r2SCAN+rVV10 gives initially bare Mo(100), after adsorbing 15.2 N per nm² (0.79 nm² cell) (remark: a rebuilt layer, which a real surface needn't reach; from a provisional projection; r2SCAN+rVV10's magnetism here may be an artefact) a mean ICOHP for N-Mo pairs where the added N binds to 3 Mo of -5.16 eV and a mean ICOBI per N–Mo bond, added N with 3 Mo neighbors of 0.81.